DFT results

free-standing Hf0.5Zr0.5O2 slab (parent phase: polar orthorhombic Pca21, orientation: (101), cation layers: 8), c-axis polarization, alternating hafnium and zirconium planes, HF uptake of 1 per 37 Å² per side / r2SCAN+rVV10 (remark: not checked against measurements; it may have no barrier to the lower form; only metastable) / bond length averaged over cation layer 1 counting inward from the face toward which the polarization points 2.080 angstrom / bond length averaged over cation layer 2 counting inward from the face toward which the polarization points 2.118 angstrom / bond length averaged over cation layer 3 counting inward from the face toward which the polarization points 2.132 angstrom / bond length averaged over cation layer 4 counting inward from the face toward which the polarization points 2.124 angstrom / bond length averaged over cation layer 5 counting inward from the face toward which the polarization points 2.124 angstrom / bond length averaged over cation layer 6 counting inward from the face toward which the polarization points 2.130 angstrom